Calculated properties

PBEsol with spin–orbit coupling + Landauer transport gives Si at the Σ3 (112) coherent twin (symmetric tilt about [1$\bar{1}$0]) in bcc W (substituted for W, areal solute concentration 2.71 atoms/nm²) (remark: the same calculation in r2SCAN missed its lab check on pure metals' clean boundaries; may not be converged) a solute-induced increase in specific grain boundary resistance of 0.48 fΩ m², a RA product of 1.67 fΩ m², a mean electron reflection probability of 56.6 % and a specific Landauer conductance (per unit area) of 0.3392 ×10¹⁵ S/m².

r²SCAN + Landauer transport gives Sc at the Σ7(321)[$\bar{1}$11] symmetric tilt GB in bcc Mo (substituted for Mo, areal solute concentration 1.08 atoms/nm²) (remark: this method missed its lab check on pure metals' clean boundaries; may not be converged) a solute-induced increase in specific grain boundary resistance of 0.091 fΩ m², a RA product of 0.857 fΩ m², a mean electron reflection probability of 50.5 % and a specific Landauer conductance (per unit area) of 0.5896 ×10¹⁵ S/m².